Computed values

Q: What does DFT (r2SCAN) give for rhombohedral CaAg<sub>2</sub>Au<sub>4</sub>Al (R-3m, rhombohedral)?
A: The states at the Fermi level per eV per atom of its element (Ca 3d) is 0.26, the states at the Fermi level per eV per atom of its element (Ag 4d) is 0.037, the states at the Fermi level per eV per atom of its element (Au 5d) is 0.050 and the states at the Fermi level per eV per atom of its element (Al 3p) is 0.28.

Q: What does DFT (r2SCAN) give for orthorhombic PrPtAl (Pnma, orthorhombic)?
A: The states at the Fermi level per eV per atom of its element (Pr 5d) is 0.85, the states at the Fermi level per eV per atom of its element (Pt 5d) is 0.17 and the states at the Fermi level per eV per atom of its element (Al 3p) is 0.49.

Q: What does DFT (r2SCAN) give for tetragonal Ca<sub>5</sub>RhAu<sub>4</sub> (P4/mmm, tetragonal)?
A: The states at the Fermi level per eV per atom of its element (Ca 3d) is 0.53, the states at the Fermi level per eV per atom of its element (Rh 4d) is 0.40 and the states at the Fermi level per eV per atom of its element (Au 5d) is 0.042.

Q: What does DFT (r2SCAN) give for trigonal YMgCu<sub>2</sub>Si<sub>2</sub> (P-3m1, trigonal)?
A: The states at the Fermi level per eV per atom of its element (Y 4d) is 0.62, the states at the Fermi level per eV per atom of its element (Cu 3d) is 0.13 and the states at the Fermi level per eV per atom of its element (Si 3p) is 0.49.